Computed values

Q: What does LAK on r2SCAN geometries give for crystalline InGaZnO₄ (R3m) at a substitutional Lu doping level of 3.1×10²¹/cm³ (In-site fraction 25%) (crystal with Ga and Zn in separate layers, periodic array of neutral dopants, at the undoped r2SCAN lattice, no spin-orbit coupling) (remark: not checked against measurements)?
A: The number of free carriers each dopant contributes to the host bands is 0.00.

Q: What does HSE06 on r2SCAN geometries give for monoclinic β-Ga₂O₃ (C2/m) with 2.78% of the O atoms replaced by Se (1.6×10²¹ cm⁻³) (periodic array of neutral dopants, site beside 3 Ga (1 of them tetrahedral), at the undoped r2SCAN lattice, no spin-orbit coupling) (remark: not checked against measurements)?
A: The number of free carriers each dopant contributes to the host bands is 0.00 and the theoretical undoped host band gap is 4.149 eV.

Q: What does DFT-r2SCAN give for InP:C (F-43m, N_C = 6.1×10²⁰ cm⁻³, 3.12% of In sites) (periodic array of neutral dopants, at the undoped r2SCAN+rVV10 lattice, site symmetry 3m, no spin-orbit coupling) (remark: not checked against measurements; another form is close in energy, and other methods may prefer it; one dopant per cell can't show mixed charge states)?
A: The number of free carriers each dopant contributes to the host bands is 0.00.

Task: estimate the DFT-r2SCAN result for monoclinic β-Ga₂O₃ (C2/m) with 4.17% of the Ga atoms replaced by La (1.6×10²¹ cm⁻³) (periodic array of neutral dopants, site beside 6 O, at the undoped r2SCAN lattice, site symmetry m, no spin-orbit coupling) (remark: not checked against measurements).
Answer: number of free carriers each dopant contributes to the host bands 0.00